Simulation summary

[r2SCAN] CaNi4Ir [#65], 193Ir Mössbauer spectrum: quadrupole splitting ΔEQ of Ir = -2.94 mm/s, principal EFG component Vzz at the Ir site = -18.1 ×10²¹ V/m², asymmetry parameter of the electric field gradient at Ir = 0.58
[r2SCAN] MgAg14Au [#38], 197Au Mössbauer spectrum: quadrupole splitting ΔEQ of Au = 0.78 mm/s, principal EFG component Vzz at the Au site = 7.35 ×10²¹ V/m², asymmetry parameter of the electric field gradient at Au = 0.05
[r2SCAN] Co3Ir [P-6m2], 193Ir Mössbauer spectrum: quadrupole splitting ΔEQ of Ir = 0.38 mm/s, principal EFG component Vzz at the Ir site = 2.48 ×10²¹ V/m², asymmetry parameter of the electric field gradient at Ir = 0.00
[r2SCAN] Na2IrH5 [#62], 193Ir Mössbauer spectrum: quadrupole splitting ΔEQ of Ir = -4.54 mm/s, principal EFG component Vzz at the Ir site = -29.4 ×10²¹ V/m², asymmetry parameter of the electric field gradient at Ir = 0.06
[r2SCAN] Ca2AuGe2 [C2/m], 197Au Mössbauer spectrum: quadrupole splitting ΔEQ of Au = 3.16 mm/s, principal EFG component Vzz at the Au site = 29.7 ×10²¹ V/m², asymmetry parameter of the electric field gradient at Au = 0.15
[r2SCAN] Sc3NiIr2 [#65], 193Ir Mössbauer spectrum: quadrupole splitting ΔEQ of Ir = -1.17 mm/s, principal EFG component Vzz at the Ir site = -7.55 ×10²¹ V/m², asymmetry parameter of the electric field gradient at Ir = 0.20
[r2SCAN] Y3RhIr2Al2Sn [#38], 193Ir Mössbauer spectrum: quadrupole splitting ΔEQ of Ir = 4.87 mm/s, principal EFG component Vzz at the Ir site = 31.3 ×10²¹ V/m², asymmetry parameter of the electric field gradient at Ir = 0.21
[r2SCAN+rVV10] BaAu2As4 [#70], 197Au Mössbauer spectrum: quadrupole splitting ΔEQ of Au = -6.70 mm/s, principal EFG component Vzz at the Au site = -63.2 ×10²¹ V/m², asymmetry parameter of the electric field gradient at Au = 0.04
[r2SCAN] TlNiAu2O6 [C2/c], 197Au Mössbauer spectrum: quadrupole splitting ΔEQ of Au = 1.22 mm/s, principal EFG component Vzz at the Au site = 11.4 ×10²¹ V/m², asymmetry parameter of the electric field gradient at Au = 0.24
[r2SCAN] Ba4IrAg3 [#6], 193Ir Mössbauer spectrum: quadrupole splitting ΔEQ of Ir = 1.55 mm/s, principal EFG component Vzz at the Ir site = 10.0 ×10²¹ V/m², asymmetry parameter of the electric field gradient at Ir = 0.06
[r2SCAN] Ir2AgSn4 [#166], 193Ir Mössbauer spectrum: quadrupole splitting ΔEQ of Ir = -0.83 mm/s, principal EFG component Vzz at the Ir site = -5.39 ×10²¹ V/m², asymmetry parameter of the electric field gradient at Ir = 0.00
[r2SCAN] ScIrGa4 [#63], 193Ir Mössbauer spectrum: quadrupole splitting ΔEQ of Ir = 2.22 mm/s, principal EFG component Vzz at the Ir site = 14.1 ×10²¹ V/m², asymmetry parameter of the electric field gradient at Ir = 0.38
[r2SCAN] SrRuIrP2 [#119], 193Ir Mössbauer spectrum: quadrupole splitting ΔEQ of Ir = 2.30 mm/s, principal EFG component Vzz at the Ir site = 14.9 ×10²¹ V/m², asymmetry parameter of the electric field gradient at Ir = 0.00
[r2SCAN] LaMn2Ir3 [#191], 193Ir Mössbauer spectrum: quadrupole splitting ΔEQ of Ir = -3.03 mm/s, principal EFG component Vzz at the Ir site = -19.3 ×10²¹ V/m², asymmetry parameter of the electric field gradient at Ir = 0.34
[r2SCAN+rVV10] Y7IrBr12 [#148], 193Ir Mössbauer spectrum: quadrupole splitting ΔEQ of Ir = -0.19 mm/s, principal EFG component Vzz at the Ir site = -1.21 ×10²¹ V/m², asymmetry parameter of the electric field gradient at Ir = 0.00
[r2SCAN] Sc4Ni3Au [R-3m], 197Au Mössbauer spectrum: quadrupole splitting ΔEQ of Au = -0.35 mm/s, principal EFG component Vzz at the Au site = -3.27 ×10²¹ V/m², asymmetry parameter of the electric field gradient at Au = 0.00
[r2SCAN] AgAu4Bi [P6/mmm], 197Au Mössbauer spectrum: quadrupole splitting ΔEQ of Au = 0.38 mm/s, principal EFG component Vzz at the Au site = 3.56 ×10²¹ V/m², asymmetry parameter of the electric field gradient at Au = 0.00
[r2SCAN] Pd3AuGa2 [#72], 197Au Mössbauer spectrum: quadrupole splitting ΔEQ of Au = 1.51 mm/s, principal EFG component Vzz at the Au site = 13.9 ×10²¹ V/m², asymmetry parameter of the electric field gradient at Au = 0.36
[r2SCAN] Sr2PtAuAl4 [#38], 197Au Mössbauer spectrum: quadrupole splitting ΔEQ of Au = 1.59 mm/s, principal EFG component Vzz at the Au site = 14.3 ×10²¹ V/m², asymmetry parameter of the electric field gradient at Au = 0.56
[r2SCAN] Sr3AuIn3 [C2/m], 197Au Mössbauer spectrum: quadrupole splitting ΔEQ of Au = -2.17 mm/s, principal EFG component Vzz at the Au site = -20.5 ×10²¹ V/m², asymmetry parameter of the electric field gradient at Au = 0.04
[r2SCAN] Zr6IrZn [#148], 193Ir Mössbauer spectrum: quadrupole splitting ΔEQ of Ir = 0.78 mm/s, principal EFG component Vzz at the Ir site = 5.07 ×10²¹ V/m², asymmetry parameter of the electric field gradient at Ir = 0.00
[r2SCAN] Sr2Ir2Si [C2/c], 193Ir Mössbauer spectrum: quadrupole splitting ΔEQ of Ir = -5.47 mm/s, principal EFG component Vzz at the Ir site = -33.5 ×10²¹ V/m², asymmetry parameter of the electric field gradient at Ir = 0.60
[r2SCAN] Y3Au2Zn9 [Immm], 197Au Mössbauer spectrum: quadrupole splitting ΔEQ of Au = 1.84 mm/s, principal EFG component Vzz at the Au site = 15.1 ×10²¹ V/m², asymmetry parameter of the electric field gradient at Au = 0.97
[r2SCAN] CoRu4Ir [Amm2], 193Ir Mössbauer spectrum: quadrupole splitting ΔEQ of Ir = -0.02 mm/s
[r2SCAN] Nb2RhAu [#123], 197Au Mössbauer spectrum: quadrupole splitting ΔEQ of Au = -2.45 mm/s, principal EFG component Vzz at the Au site = -23.1 ×10²¹ V/m², asymmetry parameter of the electric field gradient at Au = 0.00
[r2SCAN] La2Au2In [#127], 197Au Mössbauer spectrum: quadrupole splitting ΔEQ of Au = 2.82 mm/s, principal EFG component Vzz at the Au site = 26.6 ×10²¹ V/m², asymmetry parameter of the electric field gradient at Au = 0.03
[r2SCAN] WRh2Ir [Ama2], 193Ir Mössbauer spectrum: quadrupole splitting ΔEQ of Ir = -1.11 mm/s, principal EFG component Vzz at the Ir site = -7.09 ×10²¹ V/m², asymmetry parameter of the electric field gradient at Ir = 0.26
[r2SCAN] Y6Au2N [P21/c], 197Au Mössbauer spectrum: quadrupole splitting ΔEQ of Au = 1.27 mm/s, principal EFG component Vzz at the Au site = 11.8 ×10²¹ V/m², asymmetry parameter of the electric field gradient at Au = 0.34
[r2SCAN] La3NiIr2Sn3 [#189], 193Ir Mössbauer spectrum: quadrupole splitting ΔEQ of Ir = 6.27 mm/s, principal EFG component Vzz at the Ir site = 40.7 ×10²¹ V/m², asymmetry parameter of the electric field gradient at Ir = 0.00
[r2SCAN+rVV10] IrVI6 [#162], 193Ir Mössbauer spectrum: quadrupole splitting ΔEQ of Ir = 0.92 mm/s, principal EFG component Vzz at the Ir site = 5.95 ×10²¹ V/m², asymmetry parameter of the electric field gradient at Ir = 0.01
[r2SCAN+rVV10] SrAuSbTe3 [#11], 197Au Mössbauer spectrum: quadrupole splitting ΔEQ of Au = -0.61 mm/s, principal EFG component Vzz at the Au site = -5.28 ×10²¹ V/m², asymmetry parameter of the electric field gradient at Au = 0.76
[r2SCAN+rVV10] Ba2IrPdN [P4/mmm], 193Ir Mössbauer spectrum: quadrupole splitting ΔEQ of Ir = -10.31 mm/s, principal EFG component Vzz at the Ir site = -66.9 ×10²¹ V/m², asymmetry parameter of the electric field gradient at Ir = 0.00